formula	symmetry	system	functional	calculated direct band gap [eV]
Sb2Se2Te	R-3m, no. 166	(0001)-plane biaxial strain: -1%	PBE+D2	0.154